La,Ti-codoped polar orthorhombic (Pca2_1) ZrO₂ with La on 6.25% and Ti on 3.12% of the cation sites and compensating vacancies on 1.56% of the O sites, σ = 0, single SQS configuration, Zr₂₉La₂TiO₆₃
functional: HSE06
remark: not checked against measurements
theoretical E_gap (counting any defect levels): 4.8 eV

the gas-phase reaction SiF3(OSiMe3) → SiF3 + OSiMe3
functional: PBE0-D3(BJ)
r(Si-O), leaving ligand, reactant geometry: 1.580 Å
total Wiberg-Mayer bond order to the leaving ligand: 0.86
relaxed force constant of the bond that breaks: 608 N/m
total Bader charge of the departing ligand in the reactant complex: -0.79 e
electronic dissociation energy to unrelaxed fragments: 597 kJ/mol